## Na2TlBiI3Br3 (P1, #1)
DFT (PBEsol) results
one-third of the trace of the high-frequency dielectric tensor: 4.748
direction-averaged n(0): 2.179